First-principles data

formula, space group, system, functional, formation enthalpy [eV per atom], experiment
La2Ni2Zn, Immm, -, DFT-r2SCAN, -0.32, -
Zr2N2Te, P-3m1, -, DFT-r2SCAN, -1.65, -
URh2Si2, I4/mmm, -, DFT-r2SCAN, -0.98, -
Pd-Pt-Cu compound PdPtCu, P2/m, -, DFT-r2SCAN, -0.12, -
PbMg(CO3)2, R32, -, DFT-r2SCAN, -1.83, -
Y5Th3Rh8, Pm-3m, -, r2SCAN+rVV10, -0.82, -
SrBe2Si2O7, Pmn21, -, DFT-PBEsol, -2.94, -
K6Cs20Si6O25, R-3, non-spin-polarized, DFT-r2SCAN, -2.06, -
FeSi, Pm-3m, -, DFT-r2SCAN, -0.27, FeSi (P213): formation enthalpy = -80.3 kJ/mol (298 K)
TaWB2, Amm2, -, DFT-r2SCAN, -0.64, -
Sc3FeC4, Immm, no spin, DFT-r2SCAN, -0.48, -
tin sulfide (SnS2), Fd-3m, -, HSE06+D3, -0.51, "SnS2 (hexagonal, P-3m1): formation enthalpy = -153.6 kJ/mol, or -0.5307 eV/atom (298.15 K)"
lithium zinc sulfide (Li2ZnS2), R3m, -, DFT-r2SCAN, -1.28, -
lanthanum cobalt arsenide (LaCo2As2), I4/mmm, -, DFT-r2SCAN, -0.76, -
ZnAu2I4, I41/a, -, r2SCAN+rVV10, -0.28, -
potassium silver silicide (KAg2Si2), I4/mmm, -, DFT-PBE, 0.07, -